Computed values

* La$_{6}$Ga$_{2}$N in C2/m: r²SCAN V$_{zz}$(Ga) 0.65 ×10²¹ V/m², EFG asymmetry (Ga) 0.77, magnitude of C$_{Q}$(Ga) 2.67 MHz, Ga NQR frequency ν$_{NQR}$ (highest line) 1.46 MHz, V$_{zz}$(N) 0.11 ×10²¹ V/m², EFG asymmetry (N) 0.87
* Zr$_{2}$PtAuAl$_{2}$ in P-6m2: r²SCAN (ρλ)_max (worst transport axis) 22.6 ×10⁻¹⁶ Ω m², degree of transport spin polarisation -19 %
* K2SbCl3F2 in P212121: r2SCAN shifted to the HSE06 gap refractive index n (λ → ∞) 1.72, clamped-ion dielectric permittivity ε(∞) 2.95, RI at 589 nm 1.76, Δn(λ → ∞) 0.099, birefringence value (Δn) at λ = 589 nm 0.114, Abbe value 26
* C$_{10}$H$_{4}$N$_{2}$S$_{6}$ in P-1: r2SCAN+rVV10 first-neighbor distance r(C–H) 1.09 Å, first-neighbor distance r(C–N) 1.16 Å, minimum C–C interatomic distance 1.35 Å, first-neighbor distance r(C–S) 1.73 Å
* ScGaF6 in Fm-3m: r²SCAN mean Bader basin volume V$_{Bader}$ of Sc 8.1 Å^3, mean Bader basin volume V$_{Bader}$ of Ga 6.3 Å^3, mean Bader basin volume V$_{Bader}$ of F 15.6 Å^3
* Hf$_{2}$MnZn in P4/mmm: r²SCAN mean Bader basin volume V$_{Bader}$ of Hf 16.6 Å^3, mean Bader basin volume V$_{Bader}$ of Mn 19.2 Å^3, mean Bader basin volume V$_{Bader}$ of Zn 18.8 Å^3
* C$_{16}$H$_{13}$BrO$_{4}$ in P-1: r2SCAN+rVV10 V$_{zz}$(Br) 74.0 ×10²¹ V/m², EFG asymmetry (Br) 0.12, magnitude of C$_{Q}$(Br) 552 MHz, Br NQR frequency ν$_{NQR}$ (highest line) 277 MHz
* Ba2InGa in Amm2: r²SCAN D(E$_{F}$) 0.81 per eV per atom